At the PBEsol on r²SCAN+rVV10 geometries level, a freestanding polar orthorhombic (Pmn2_1) HfO2 (011) slab with 5 cation layers (indexed on a 3.4 × 5.1 × 3.8 Å cell, with 2 H2O taken up on each face per 43 Å² cell, faces named by its polarization as cut) (remark: not checked against measurements) shows a polymorph energy of the bulk from which the slab was cut, measured from the monoclinic (P21/c) bulk of 115.1 meV per cation.
At the r²SCAN on r²SCAN+rVV10 geometries level, a free-standing Hf0.5Zr0.5O2 slab (parent phase: tetragonal P42/nmc, orientation: (110), cation layers: 6) (hkl for a 3.6 × 3.6 × 5.2 Å cell, Hf/Zr planes alternating, 1 × (O → 2 Cl) per face per 26 Å²) (remark: not checked against measurements) shows a polymorph energy of the bulk from which the slab was cut, measured from the monoclinic (P21/c) bulk of 114.1 meV per cation.